First-principles data

InSbTe₃ [R3m], 2D sheet, 2L
functional: revPBE+D3(BJ)
remark: doubtful
ionization potential: 5.01 eV

PbFCl-type LaOCl, (101)-oriented surface, 14.2 Å thick
functional: PBE+D3
ionization potential: 6.19 eV

Li₃BN₂ [P4₂/mnm], substitutional Si impurity at the B site, 1-in-4 replacement
functional: PBEsol
substitution energy: 2.79 eV

TiMoC [P3m1], (11-20) surface, 7.5 Å film
functional: LDA
remark: doubtful: it includes the strain energy of another functional's geometry
surface energy: 3.49 J/m²